Compound, Space group, Functional, Shear modulus G [GPa], E-modulus [GPa], Poisson's ratio ν, Volumetric mass density [g/cm3], Bulk modulus B [GPa], Elastic anisotropy index Aᵁ
monoclinic Mg2PtGe, "P21/m, monoclinic", r²SCAN, 33.5, 88.1, 0.32, 7.33, 75.6, 1.5
monoclinic C3H6KNO5, "P21/c, monoclinic", r2SCAN+rVV10, 10.8, 28.5, 0.32, 1.88, 24.9, 1.9
orthorhombic Ta3Se2, "Aem2, orthorhombic", r2SCAN+rVV10, 63.5, 157, 0.24, 11.8, 92.6, 0.43
cubic CaY6Se8, "Fm-3m, cubic", r2SCAN+rVV10, 44.7, 112, 0.25, 5.32, 74.1, 1.3
Sr4Ta3O10, I4/mmm, r²SCAN, 76.8, 200, 0.31, 7.51, 172, 0.83
orthorhombic Sr2InAlO5, "Cmc21, orthorhombic", r²SCAN, 44.3, 113, 0.27, 5.31, 77.2, 3.4
cubic Mg3Ni2Ga, "Fd-3m, cubic", r²SCAN, 55.9, 138, 0.24, 4.65, 87.0, 0.16
monoclinic Y2MnSi2, "C2/m, monoclinic", r²SCAN, 70.5, 167, 0.18, 4.75, 87.1, 0.17
monoclinic Ca2La3Pd2, "C2/m, monoclinic", r²SCAN, 16.3, 41.8, 0.29, 5.28, 31.5, 0.46
tetragonal Pt8As, "I4/mmm, tetragonal", r²SCAN, 49.3, 139, 0.41, 19.6, 247, 0.85
tetragonal TiW4Si10, "I4/mmm, tetragonal", r²SCAN, 187, 434, 0.16, 8.72, 213, 0.22
orthorhombic WIr2Al8, "Immm, orthorhombic", r²SCAN, 101, 252, 0.24, 7.85, 163, 0.20